DFT results

Calculations on the point defect As_Ge in β-molybdenum digermanide in I4/mmm, #139 (1 in every 18 substituted) with r2SCAN+SOC (remark: doubtful: it includes the strain energy of another functional's geometry) yield a substitution energy of 0.2 eV. With HSE06+D3, we obtain for InGaAl4Se6 in Cm, #8 a computed band gap of 2.4 eV. Calculations on In4Al3Sb7 in Cm, #8 with r2SCAN yield a computed widest gap near the Fermi level of 0.633 eV and a computed gap between filled and empty levels of 0.633 eV. Calculations on a two-dimensional structure of ordered Hf0.8Zr0.2S2 in C2/m, #12 (thickness 1 layer) with rev-vdW-DF2 yield a computed band gap of 1.2 eV. With r2SCAN+D3(BJ), we obtain for a two-dimensional structure of ScBiTe3 in R3m, #160 (thickness 1 layer) (remark: doubtful) an ionization energy of 6.2 eV. Calculations on the neutral point defect V_P (site 1 of 5) in In3Al3P5Sb in Cm, #8 (36-atom supercell) with r2SCAN (remark: doubtful) yield a computed widest gap near the Fermi level of 0.475 eV. With PBEsol, we obtain for a (100)-oriented surface of In2GaTe3 in C2/m, #12 (12.8 Å thick film) a density of states within about 0.2 eV of the Fermi level of 0.393 states/eV per atom. With r2SCAN, we obtain for ScInGaAlAs4 in Pm, #6 a mean distance from In to its 4 nearest neighbours of 2.641 Å and a mean distance from Sc to its 4 nearest neighbours of 2.617 Å. Calculations on Y6FeSn2 in P-62m, #189 with PBEsol yield a transverse speed of sound in a polycrystal of 2.355 km/s and an elastic Debye temperature of 262.4 K. With HSE06, we obtain for a (11-20)-oriented surface of KAgF6 in R-3m, #166 (3.8 Å thick film) a mean distance to the nearest neighbour of 2.002 Å, a distance between the film's outermost nuclei of 2.608 Å and a shortest distance between two atoms of 1.882 Å. With PBEsol, we obtain for the (11-20) surface of Al2PAs in R-3m (3.6 Å film) an electron affinity of 4.4 eV. Calculations on TaSn4S7Se3 in P3m1, #156 with rVV10 yield a density of states within about 0.4 eV of the Fermi level of 0.214 states/eV per atom. Calculations on a (10-10)-oriented surface of Mn5Si in P-62m, #189 (11.0 Å thick film) with PBEsol (remark: doubtful) yield a density of states within about 0.2 eV of the Fermi level of 0.939 states/eV per atom, a spin polarisation near the Fermi level of -10.86 % and a largest spin moment on one atom of 2.869 μB. With LDA, we obtain for P substituting for C in MgLa2CoC in P4/mmm (1 in 6) a substitution energy of -1.8 eV. Calculations on Ag3Cu3Pt in Cmcm, #63 with PBEsol yield a volume of 14 Å³/atom. With HSE06, we obtain for SrCaMg4Pt2 in Pm, #6 a volume of 24 Å³/atom. Calculations on Pb substituting for P in skutterudite IrP3 in Im-3 (1 in 24) with HSE06 yield a computed widest gap near the Fermi level of 0.330 eV and a computed gap between filled and empty levels of 0.000 eV. With mBEEF, we obtain for Ni substituting for Au (next to 9 Au and 1 In) in Au5In in P4/mmm (1 in 20) (remark: doubtful: it includes the strain energy of another functional's geometry) a substitution energy of 0.4 eV. With PBEsol, we obtain for TiNb4Ge3 in I4/mcm, #140 a density of states within about 0.4 eV of the Fermi level of 0.643 states/eV per atom, a shear modulus (Hill average) of 95.50 GPa, a Young's modulus (Hill average) of 244.8 GPa, an elastic constant C11 of 348.5 GPa, an elastic constant C12 of 128.4 GPa and an elastic constant C13 of 105.5 GPa. With PBEsol+DMFT, we obtain for Ru substituting for Ir (4-fold site) in Mg2MnIr5B2 in P4/mbm (1 in 20) (remark: not the ground state) a largest lasting moment of a d shell in the paramagnet of 3.185 μB and a largest instantaneous moment of a d shell of 3.430 μB. Calculations on Ti3Ta2NbRu6 in I4mm, #107 with HSE06 yield a density of states within about 0.4 eV of the Fermi level of 0.686 states/eV per atom. Calculations on a (110)-oriented surface of Ta2CN in Cmc21, #36 (12.4 Å thick film) with rev-vdW-DF2 (remark: doubtful: it includes the strain energy of another functional's geometry) yield a surface energy of 3.2 J/m2. With r2SCAN, we obtain for the neutral point defect V_Al in Ga2AlPSb2 in I-4m2, #119 (30-atom supercell) a mean outward shift of the defect site's first shell of neighbours of -0.344 Å and a largest shift of a host atom of 0.384 Å. With HISS, we obtain for the (100) surface of La3B4 in Immm (7.9 Å film) (remark: doubtful: it includes the strain energy of another functional's geometry) a surface energy of 1.5 J/m2.